First-principles data

Task: estimate the r2SCAN result for AuSnBi (11-20) [P3m1] (10.5 Å thin film) (remark: doubtful: it includes the strain energy of another functional's geometry).
Answer: surface energy 0.56 J/m^2

Q: What does PBEsol give for a Pt(Ag) center in Mo6CoAg [Pm-3] (site fraction 1/4)?
A: The density of states N(E) averaged over approximately EF ± 0.4 eV is 1.043 states/eV per atom, the spin polarization ratio near the Fermi energy is -11.46 % and the largest local magnetic moment (spin contribution) is 0.831 μ_B.

Q: What does LDA give for Pd6Ga8Al [R-3]?
A: The density of states N(E) averaged over approximately EF ± 0.4 eV is 0.254 states/eV per atom.

Task: estimate the HSE06 result for Ni substituting for Ta in M-type LuTaO4 [C2/c] (1 in 4).
Answer: calculated widest gap in the density of states around EF 2.094 eV, calculated occupied-unoccupied gap 0.863 eV, M_tot per cell 1 μ_B and largest local magnetic moment (spin contribution) 0.469 μ_B

Task: estimate the HSE06 result for Mn2CuAs2O8 [P-1] (remark: doubtful).
Answer: me* 5.26 mₑ

Q: What does TM give for Co3Ni (100) [Pmmn] (11.9 Å thin film)?
A: The magnetic moment is 1.45 μB per atom.

Task: estimate the r2SCAN result for PdSbF6 (001) [Fm-3m] (8.3 Å thin film).
Answer: work function φ 6.63 eV

Task: estimate the PBEsol result for Sc2Zn2O5 (10-10) [P-3m1] (8.3 Å thin film).
Answer: ionization potential (IP) 5.87 eV

Q: What does PET-OMat-S (machine-learned potential) give for B2 PtAl [Pm-3m]?
A: The atomic volume is 14.8 Å³ per atom.

Task: estimate the PBEsol result for Sc5Sb3AsS [Imm2].
Answer: density of states N(E) averaged over approximately EF ± 0.4 eV 0.281 states/eV per atom and ΔH_mix relative to Sc5As4S (Immm) and Sc5Sb4S (Immm) 22.27 meV/atom

Task: estimate the PBEsol result for a neutral Fe-on-Zr antisite (14-fold site) in Zr6FeGa2 [P-62m] (27-atom cell, from the pure elements).
Answer: E_f 1.21 eV

Task: estimate the HSEsol result for Au2Ag7 [P-31m].
Answer: density of states N(E) averaged over approximately EF ± 0.4 eV 0.210 states/eV per atom